## Pb3SnO6 (#148)
HSE results
calculated band gap Eg: 1.66 eV

## MgY3C (Pm-3m), +3% uniaxial strain along [110]
HISS+SOC results
average volume per atom: 25.3 Å^3/atom

## NaLa2InTe4 (#10)
MACE-MPA-0 (machine-learned potential) results
average volume per atom: 37.1 Å^3/atom

## Cu2SnCl6 (#146), +1.5% biaxial strain parallel to (0001)
HSE06+D3(BJ) results
lowest optical phonon frequency at Γ (imaginary shown as negative): 62.86 cm⁻¹

## BaSn3O4 (P-62c)
r²SCAN results
effective mass of electrons: 0.53 m_0

## LiCdCl3 (Pm-3m)
LDA results
average volume per atom: 25.8 Å^3/atom

## Ba2Au2In (#71)
GGA-PBEsol results
formation energy per atom: -0.63 eV atom⁻¹

## PbMg4S3Se2 (#12)
GGA-PBEsol results
static dielectric constant: 25.9